Ru(0001)/a-HfO₂/Ru(0001), O atom (bonded to 2 Hf at 1.99 to 2.12 Å and 1 Ru at 2.30 Å; 1.9 Å into the amorphous HfO2 from the electrode's outer plane) in a stack / r²SCAN (remark: one small model of the interface; the stack has a lower, rebuilt form) / ground-state atoms-in-molecules (AIM) charge on O -1.25 e / increase in electron population on the core-hole atom from states within about 1 eV of the Fermi energy -0.01
gaseous CrO3⁻, doublet, anion of: chromium trioxide / ωB97X-D3(BJ) / harmonic vibrational frequency of mode 1 of 6 (ascending order) 141 1/cm / harmonic vibrational frequency of mode 2 of 6 (ascending order) 350 1/cm / harmonic vibrational frequency of mode 3 of 6 (ascending order) 353 1/cm / harmonic vibrational frequency of mode 4 of 6 (ascending order) 952 1/cm / harmonic vibrational frequency of mode 5 of 6 (ascending order) 1021 1/cm / harmonic vibrational frequency of mode 6 of 6 (ascending order) 1021 1/cm
amorphous HfO2 with 6.7 OH per nm², carrying the product of Ru(tmm)(CO)3 → Ru(tmm)(CO)2* + CO, H2 adsorbed, 1.19 nm² cell / r2SCAN+rVV10 (remark: one patch of a glass that a learned potential made) / d_min(H_molecule–Hf_surface) 3.04 angstrom / adsorbate net charge from Bader analysis 0.00 e
Si in Fd3̄m, shear plane (001), shear direction [110], remaining stresses zero / r²SCAN (remark: not checked against measurements) / engineering shear strain γm corresponding to the stress maximum 28 %
two-atom system of uncharged H and Xe in free space, state: lowest found, energy reference: free atoms / scalar-relativistic MP2 (remark: not checked against measurements) / interaction potential at an internuclear distance of 0.6 Å 85.61 eV / interaction potential at an internuclear distance of 0.7 Å 54.47 eV / interaction potential at an internuclear distance of 0.8 Å 35.09 eV / interaction potential at an internuclear distance of 0.9 Å 22.87 eV / interaction potential at an internuclear distance of 1 Å 15.22 eV / interaction potential at an internuclear distance of 1.1 Å 10.47 eV
clean (110) surface of RuAl, surface Ru atom (bonded to H, 6 Al and 4 Ru, and to C of the adsorbate; level with the adsorbate-free surface's top heavy atom; one of 2 alike) beside intact adsorbed CoCp2, surface coverage 1.00 nm⁻² / r2SCAN on r2SCAN+rVV10 geometries (remark: partly dissociated, with a bond stretched by over 18%; at best metastable, as a reacted form is lower) / initial-state Bader charge of Ru (no core hole) -1.52 e / Bader atomic charge q(Ru) in the core-hole final state, hole charge counted -1.43 e
r-TiO₂ (rutile phase), (101)-oriented film strained by 25% of its lattice mismatch with RuO₂, P21/c phase / r2SCAN+rVV10 (remark: not checked against measurements) / oxygen character of the valence-band-edge states 0.97 / normalised weight w_Ti at the conduction band edge 0.96
gas-phase dissociative ionization e⁻ + GeMeEt → GeMe + C2H5⁺ + 2 e⁻ / PBE0-D3(BJ)//ωB97X-D3(BJ) (remark: not checked against measurements) / thermochemical reaction threshold ΔE(0 K) 10.64 eV
AlEt3 adsorbed on β-Si3N4(0001) with 6.0 F and 6.0 NH per nm², coverage 0.67 per nm², reacted: split into AlC4H10F (with F from the surface, on F) and C2H5 (on Si), 1 Al-C bond opened / HSE06-D3//r2SCAN+rVV10 (remark: not checked against measurements; counts from the monomer, though the vapour can be largely dimers; other products may be lower) / reactive adsorption energy relative to the gas-phase molecule (negative = exothermic) -1.37 eV
B* on Si-terminated CoSi₂(111), most favorable site, 2.0 B atoms nm⁻² / rev-vdW-DF2 / B vibrational frequency (lowest of three modes, frozen lattice) 314 1/cm / median of the three boron vibration frequencies in the rigid-lattice approximation 322 1/cm / B vib. freq. (fixed host, max. of 3 modes) 560 1/cm
Al$_{5}$Mo in R$\bar{3}$c, Cl-on-Al substitution, aluminum site at Wyckoff position 12c / RPBE (remark: not checked against measurements) / ΔEf relative to the most stable Cl site (Al-rich limit set by E_f = 0 for a native defect) 1.18 eV / ΔEf relative to the most stable Cl site (Mo-rich limit set by E_f = 0 for a native defect) 0.18 eV / defect formation energy relative to the lowest-energy Cl site, with chemical potentials halfway between their extremes 0.18 eV
bare anatase TiO2(101), etch step *TiBr + HBr(g) → *TiBr-Br + H (on 1 O) (HBr splitting its H-Br bond; once the site has reacted with 1 HBr), 1.16 nm² cell / RPBE//r2SCAN+rVV10 (remark: not checked against measurements; other bonds change too; the product isn't quite the equation's) / ΔE (separated reactants → product) -0.44 eV
low-density a-InGaZnO₄ (ρ = 5.53 g/cm³), H atom (neighbours In at 1.68 Å (which has 3 O); nearest O at 2.36 and 2.58 Å) at an O vacancy holding one H (charge 0; as H on metal; the missing O was bonded to 2 In and 1 Zn; nearest metals In at 1.9 Å, In at 2.3 Å, Zn at 2.4 Å, In at 3.2 Å and Zn at 3.3 Å) / LAK on r2SCAN geometries (remark: not checked against measurements; a learned potential made the glass; this form is never the stable one in HSE06) / ¹H a_iso 80.6 MHz / ¹H A-tensor principal value (smallest by absolute value) 79.3 MHz / ¹H hyperfine interaction along the principal axis of second-strongest coupling 79.6 MHz / ¹H hyperfine interaction along the principal axis of strongest coupling 83.1 MHz
Ruddlesden–Popper Sr3Ti2O7 in I4/mmm / HSE06 on r2SCAN+rVV10 geometries / calculated energy gap 3.47 eV [experiment: band gap 3.2 eV (layered perovskite)]
amorphous Ga-Zn-O with Ga:Zn = 1:1, Zn atom (neighbours O at 1.94, 1.95, 1.98 and 2.11 Å; H at 1.90 Å; nearest metal Zn at 2.69 Å; 1.9 Å from the defect) at interstitial H (charge 0; as H on metal; nearest metals Zn at 1.7 Å, Zn at 1.9 Å, Ga at 3.1 Å, Zn at 3.4 Å and Ga at 3.6 Å) / LAK on r2SCAN geometries (remark: a learned potential made the glass; the structure isn't a minimum in HSE06; this form is never the stable one in HSE06) / spin-up minus spin-down s-electron count in the atomic PAW sphere -0.010 electrons / np↑ − np↓ within the atomic PAW sphere -0.011 electrons / d contribution to the atomic spin moment inside the PAW sphere 0.063 electrons
single Co adatom on free-standing monolayer h-BN with an H-terminated six-atom ring vacancy (6 rim atoms, one H each), adsorption geometry, 72-atom sheet under periodic boundary conditions / HSE06+rVV10 on r2SCAN+rVV10 geometries / top filled electronic level, measured from the vacuum level on the side where the atom sits -4.08 eV / lowest unoccupied eigenvalue aligned to the electrostatic vacuum potential on the atom's side -2.19 eV